DFT results

reaction MoOCl4(g) + 3 SiH4(g) → Mo(s) + 2 SiCl2(g) + SiH3OH(g) + 4 H2(g) by ωB97M(2) with measured sublimation enthalpies (remark: the same calculation in ωB97M-V missed its lab check) → heat of reaction at 298 K (ΔH) -1.16 eV
reaction 1/2 [RhCl3]2(g) + 3/2 SiH4(g) → Rh(s) + 3/2 SiCl2(g) + 3 H2(g) by CCSD(T) with measured sublimation enthalpies → heat of reaction at 298 K (ΔH) -2.54 eV
reaction RuF5(g) + 5/2 chd(g) → Ru(s) + 5/2 C6H6(g) + 5 HF(g), chd: 1,3-cyclohexadiene by ωB97M(2) with measured sublimation enthalpies (remark: the same calculation in ωB97M-V missed its lab check) → heat of reaction at 298 K (ΔH) -6.19 eV
reaction Ir(EtCp)(cod)(g) + 2 chd(g) → Ir(s) + cyclo[C(CHCH3)CHCHCHCH](g) + 10/3 C6H6(g) + 9/2 H2(g), chd: 1,3-cyclohexadiene, cod: 1,5-cyclooctadiene by CCSD(T) with measured sublimation enthalpies → heat of reaction at 298 K (ΔH) 1.28 eV